DFT results

| Formula | Case | Method | Remark | Result |
|---|---|---|---|---|
| amorphous In-Ga mixed oxide with a molar In-to-Ga ratio of 1:1 | Ga atom (bonded to 4 O at 1.79 to 1.91 Å), quenched sample no. 7, free of defects | LAK on r2SCAN geometries | such values missed their lab check; a learned potential made the glass | ⁷¹Ga QCC (C_Q) 20.8 MHz |
| amorphous Ga-Zn oxide (Ga:Zn = 2:1) | Ga atom (bonded to 4 O; 2.55 Å from the defect) at interstitial H (charge -1; as H on metal; nearest metals Ga at 1.6 Å, Ga at 2.5 Å, Ga at 2.9 Å, Ga at 3.0 Å and Ga at 3.2 Å) | HSE06 on r2SCAN geometries | such values missed their lab check; a learned potential made the glass; usually not the lowest form at this charge | ⁷¹Ga QCC (C_Q) -18.3 MHz |
| amorphous In-Ga oxide (In:Ga = 1:2) | Ga atom (bonded to 4 O; 3.66 Å from the defect) at an O vacancy with one H 3.4 Å away (charge +1; as H on metal; the missing O was bonded to 1 In and 3 Ga; the metals nearest to the vacant site are Ga at 1.8 Å, Ga at 2.0 Å, Ga at 2.2 Å, In at 2.7 Å and Ga at 3.3 Å) | HSE06 on r2SCAN geometries | such values missed their lab check; a learned potential made the glass | ⁷¹Ga QCC (C_Q) 17.4 MHz |
| amorphous phase of In-Ga-Zn-O with 2:3:1 cation stoichiometry | Ga atom (bonded to 4 O; 3.73 Å from the defect) at an O vacancy (charge 0; the missing O was bonded to 1 In and 2 Ga; nearest metals Ga at 1.7 Å, Ga at 1.8 Å, In at 2.6 Å, In at 3.2 Å and Zn at 3.5 Å) | r²SCAN | such values missed their lab check; a learned potential made the glass | ⁷¹Ga QCC (C_Q) 16.0 MHz; electric field gradient asymmetry parameter 0.50 |
| amorphous In-Ga-Zn oxide (In:Ga:Zn = 1:4:1) | Ga atom (bonded to 5 O; 3.84 Å from the defect) at interstitial H (charge -1; as H on metal; nearest metals Ga at 1.6 Å, Ga at 1.6 Å, Ga at 2.5 Å, Ga at 3.1 Å and Ga at 3.3 Å) | LAK on r2SCAN geometries | such values missed their lab check; a learned potential made the glass; usually not the lowest form at this charge; includes a lasting rearrangement of the glass | ⁷¹Ga QCC (C_Q) 17.1 MHz |
| amorphous phase of In-Ga-Zn-O with 1:3:6 cation stoichiometry | Ga atom (bonded to 4 O; 2.92 Å from the defect) at an O vacancy holding one H (charge -1; as H on metal; the missing O was bonded to 1 Ga and 2 Zn; nearest metals Ga at 1.8 Å, Zn at 1.9 Å, Zn at 2.5 Å, Ga at 2.9 Å and Zn at 3.4 Å) | HSE06 on r2SCAN geometries | such values missed their lab check; a learned potential made the glass; it may ionize in a larger cell; metals trap two of the electrons, and in HSE06 such forms are almost never as stable as charge +1 | ⁷¹Ga QCC (C_Q) 10.9 MHz |
| amorphous Ga-Zn mixed oxide with a molar Ga-to-Zn ratio of 5:1 | Ga atom (bonded to 4 O; 2.46 Å from the defect) at interstitial H (charge +1; as a hydroxyl; nearest metals Ga at 2.4 Å, Ga at 2.5 Å, Ga at 2.5 Å, Zn at 3.0 Å and Ga at 3.1 Å) | LAK on r2SCAN geometries | such values missed their lab check; a learned potential made the glass | ⁷¹Ga QCC (C_Q) 13.5 MHz |
| non-crystalline Ga₂O₃ | Ga atom (bonded to 4 O at 1.76 to 2.14 Å), quenched sample no. 5, free of defects | r2SCAN with semicore states | such values missed their lab check; a learned potential made the glass | ⁷¹Ga QCC (C_Q) 42.9 MHz |
| amorphous In-Ga-Zn oxide (In:Ga:Zn = 1:1:2) | Ga atom (bonded to 4 O at 1.80 to 1.90 Å), defect-free, quenched sample 7 | LAK on r2SCAN geometries | such values missed their lab check; a learned potential made the glass; the sign means little, as η is near 1 | ⁷¹Ga QCC (C_Q) 13.8 MHz |
| amorphous phase of In-Ga-Zn-O with 3:2:1 cation stoichiometry | Ga atom (bonded to 4 O; 2.49 Å from the defect) at an O vacancy holding two H (charge +2; as one H on metal and a hydroxyl; the missing O was bonded to 3 In and 1 Ga; nearest metals In at 2.1 Å, In at 2.2 Å, Ga at 2.4 Å, In at 2.4 Å and Ga at 3.7 Å) | r²SCAN | such values missed their lab check; a learned potential made the glass | ⁷¹Ga QCC (C_Q) 20.8 MHz; electric field gradient asymmetry parameter 0.49 |
| amorphous In-Ga mixed oxide with a molar In-to-Ga ratio of 1:5 | Ga atom (bonded to 5 O; 3.07 Å from the defect) at an O vacancy (charge 0; the missing O was bonded to 1 In and 2 Ga; nearest metals In at 1.8 Å, Ga at 1.8 Å, Ga at 3.0 Å, Ga at 3.1 Å and Ga at 3.5 Å) | r²SCAN | such values missed their lab check; a learned potential made the glass | ⁷¹Ga QCC (C_Q) -22.4 MHz; electric field gradient asymmetry parameter 0.63 |
| amorphous phase of In-Ga-Zn-O with 1:3:2 cation stoichiometry | Ga atom (neighbours O at 1.87, 1.91, 1.94 and 1.96 Å; H at 1.82 Å; nearest metal Zn at 3.11 Å; 1.82 Å from the defect) at interstitial H (charge -1; as H on metal; nearest metals Ga at 1.8 Å, In at 2.1 Å, Ga at 2.5 Å, Zn at 2.6 Å and Ga at 2.6 Å) | r²SCAN | such values missed their lab check; a learned potential made the glass; usually not the lowest form at this charge | ⁷¹Ga QCC (C_Q) 16.4 MHz; electric field gradient asymmetry parameter 0.45 |
| amorphous phase of In-Ga-Zn-O with 1:2:1 cation stoichiometry | Ga atom (bonded to 6 O at 1.92 to 2.16 Å), quenched sample no. 8, free of defects | r2SCAN with semicore states | such values missed their lab check; a learned potential made the glass | ⁷¹Ga QCC (C_Q) -8.8 MHz |
| amorphous In-Ga mixed oxide with a molar In-to-Ga ratio of 2:1 | Ga atom (bonded to 4 O at 1.84 to 1.90 Å), quenched sample no. 5, free of defects | r2SCAN with semicore states | such values missed their lab check; a learned potential made the glass | ⁷¹Ga QCC (C_Q) 17.0 MHz |
| amorphous InGaZnO4 (cooled at 3 K/ps) | Ga atom (bonded to 4 O; 3.21 Å from the defect) at an O vacancy holding one H (charge +1; as H on metal; the missing O was bonded to 2 In and 2 Zn; nearest metals Zn at 1.9 Å, In at 2.0 Å, Zn at 2.3 Å, In at 2.4 Å and Ga at 3.4 Å) | LAK on r2SCAN geometries | such values missed their lab check; a learned potential made the glass | ⁷¹Ga QCC (C_Q) -13.0 MHz |
| amorphous Ga-Zn mixed oxide with a molar Ga-to-Zn ratio of 1:1 | Ga atom (with a share of the trapped electrons; neighbours O at 1.88, 1.90 and 1.99 Å; nearest metal Zn at 2.34 Å; 4.6 Å from the defect) at interstitial H (charge -1; as a hydroxyl; nearest metals Zn at 2.5 Å, Zn at 2.6 Å, Zn at 3.0 Å, Ga at 3.0 Å and Zn at 3.2 Å) | r²SCAN | such values missed their lab check; a learned potential made the glass; metals trap two of the electrons | ⁷¹Ga QCC (C_Q) -32.4 MHz; electric field gradient asymmetry parameter 0.52 |